Computed values

HSE06+rVV10 on r²SCAN+rVV10 geometries predicts that Au on free-standing 1L h-BN with a V_B under +4% biaxial strain (tensile) (remark: not checked against measurements; assumes that the spin changes freely; leaving the opening costs more) has an energy barrier for passing through the monolayer from the landing site of 0.61 eV.

rev-vdW-DF2 gives single V atom on freestanding 1H-TaS2 monolayer with one S vacancy in the top S layer (remark: not checked against measurements) a penetration barrier from above, relative to the landing site of 1.95 eV and a penetration barrier from below, relative to the landing site of 2.14 eV.

RPBE on r²SCAN+rVV10 geometries gives one Ca atom on free-standing graphene with a six-atom hole (one ring) whose 6 rim atoms each carry one H (remark: not checked against measurements) an energy barrier for passing through the monolayer from the landing site of 1.43 eV.

rev-vdW-DF2 on r²SCAN+rVV10 geometries gives one cobalt atom on a free-standing, defect-free hexagonal BN monolayer (remark: not checked against measurements; assumes that the spin changes freely) an energy barrier for passing through the monolayer from the landing site of 4.63 eV.

r²SCAN+rVV10 gives one hafnium atom on a free-standing, defect-free hexagonal BN monolayer (remark: not checked against measurements) an energy barrier for passing through the monolayer from the landing site of 3.60 eV.

r²SCAN+rVV10 gives one Cu adatom on freestanding intact graphene with the in-plane lattice expanded by 6% biaxially (remark: not checked against measurements) an energy barrier for passing through the monolayer from the landing site of 4.32 eV.

RPBE on r²SCAN+rVV10 geometries predicts that one Na atom on free-standing monolayer 1H-MoS2 with three empty S columns about one ring (remark: not checked against measurements) has an energy barrier for passing through the monolayer from the landing site of 4.66 eV.

RPBE on r²SCAN+rVV10 geometries predicts that one Na atom on free-standing monolayer 1H-WSe2 with one W vacancy (remark: not checked against measurements; a trap on the path costs more to leave; from below, a trap on the path costs more to leave; leaving the opening costs more) has a penetration barrier from above, relative to the landing site of 1.12 eV and a penetration barrier from below, relative to the landing site of 1.12 eV.